Calculated properties

When monoclinic ordered Hf0.5Zr0.5O2 (Pc) is calculated with vdW-DF, the calculated band-gap energy is 3.85 eV. We ran SevenNet-0 (machine-learned potential) on orthorhombic FeCu2SiTe4 (Fmm2) and found that its B0 is 49 GPa. We ran PBE on rhombohedral ordered Zn0.5Hg0.5S (R3m) and found that its conduction-band effective mass is 0.06 m₀. We ran PBEsol on monoclinic ordered InSb0.5As0.5 (Cm) (R3m-type ordering) and found that its total energy with respect to the Cm-ordered phase is 12.55 meV atom⁻¹. When LiAuTaBr6 (R3) is calculated with rev-vdW-DF2, the D_calc is 5.908 g/cm³, the mean nearest-neighbor separation is 2.579 Å, the a is 6.768 Å, the lattice parameter c is 18.37 Å and the average distance from the Br site to its first coordination shell is 2.643 Å. When tetragonal ordered K0.4Na0.6I (I4/mmm) is calculated with PBEsol, the B0 is 14 GPa. We ran MACE-MPA-0 (machine-learned potential) on SrMgVO4 (I4mm) (at 5 GPa) and found that its volume per atom is 12.2 Å³ per atom. We ran SevenNet-0 (machine-learned potential) on Zr6Au2Cu (C2/m) (+3.6% shear strain between [010] and [100]) and found that its strain energy Es is 1.820 meV atom⁻¹ and its shearing stress (τ) is 0.770 GPa. We ran PET-OMAD-S (machine-learned potential) on SnSi2O6 (C222) and found that its volume per atom is 16.2 Å³ per atom. When rhombohedral ordered Mg0.5Zn0.5HfO3 (R3) (under biaxial strain of -2.4% in the (0001) plane, other dimensions fixed) is calculated with GLLB-SC, the calculated band-gap energy is 7.66 eV. We ran PBE+D3(BJ) on a 2D sheet of ordered Ga0.5Al0.5Te (isotropic in-plane strain of -0.8%) (remark: doubtful) and found that its ionisation energy is 5.32 eV. When orthorhombic Ga4As3Bi (Pmm2) (at p = 2 GPa) is calculated with PBEsol, the a is 4.069 Å, the cell length b is 8.159 Å, the lattice parameter c is 5.769 Å, the D_calc is 6.179 g/cm³, the mean nearest-neighbor separation is 2.463 Å and the d_min(As–first shell) is 2.419 Å.